Computed values

According to PBEsol ΔSCF on r2SCAN+rVV10 geometries, a surface W atom (bonded to 10 W, and to Br of the adsorbate; level with the adsorbate-free surface's top heavy atom; one of 4 alike) beside reacted HfBr4 (split into Br2Hf (on W) and 2 × Br (on W)) on adsorbate-free W(110) (coverage 0.88 per nm²) (remark: its lab check passed, but had no case like this; other products may be lower) has a W 4f7/2 core-electron binding energy (CEBE) from E_F on a scale anchored to one measured line of 31.22 eV and a W 4f7/2 core-level shift with respect to the substrate line of -0.17 eV.